{"compound": "CeOsSi3", "space_group": "#107", "system": "(100) face, 12.5 Å film", "method": "r²SCAN", "WF [eV]": 4.23}
{"compound": "Ti2Pt2In", "system": "(100) film, about 7 Å thick (on the ordered crystal's own axes), with Pd for the outermost Pt", "method": "HSE06", "WF [eV]": 3.87}
{"compound": "Ni2CuIn", "space_group": "I4/mmm", "system": "(100) surface, 7.7 Å film", "method": "optB88-vdW", "WF [eV]": 4.44}
{"compound": "RbKPt2O4", "space_group": "#38", "system": "(010) face, 9.5 Å film", "method": "r²SCAN", "remark": "doubtful", "WF [eV]": 3.62}
{"compound": "Ti2Pt3Zn2", "space_group": "#166", "system": "(0001) face, 13.2 Å film", "method": "optPBE-vdW", "WF [eV]": 4.56}
{"compound": "V6Mo2Mn", "space_group": "C2/m", "system": "(001) surface, 12.6 Å film", "method": "LDA", "WF [eV]": 3.88}
{"compound": "ScHfIrPd", "space_group": "#216", "system": "(110) face, 9.2 Å film", "method": "HISS+SOC", "WF [eV]": 3.92}
{"compound": "CdIn2GeAs4", "space_group": "#121", "system": "(100) face, 15.1 Å film", "method": "HSEsol", "WF [eV]": 4.01}